Computed values

## hcp Re (P63/mmc), +3% biaxial strain in the (10-10) plane
PBE results
N(E) within ~0.2 eV of E_F: 0.867 states/eV per atom
strain energy E_s: 52.02 meV per atom
average in-plane stress (tensile positive): 17.53 GPa

## ordered Hf0.5Ti0.5B (P4/mmm)
PBE results
N(E) within ~0.2 eV of E_F: 0.570 states/eV per atom
mean magnitude of the group velocity on the Fermi surface: 6.163 10⁵ m/s

## ScCu2 (I4/mmm)
PBEsol results
N(E) within ~0.2 eV of E_F: 0.381 states/eV per atom
mean magnitude of the group velocity on the Fermi surface: 5.037 10⁵ m/s
direction-averaged Drude plasma frequency: 4.674 eV
Drude plasma frequency for light polarized in the basal plane: 4.914 eV
c-axis Drude plasma frequency: 4.152 eV
orientation-averaged ρλ product: 13.30 10⁻¹⁶ Ω m²

## tetragonal caesium superoxide (I4/mmm)
r2SCAN results
N(E) within ~0.2 eV of E_F: 2.188 states/eV per atom
mean magnitude of the group velocity on the Fermi surface: 0.894 10⁵ m/s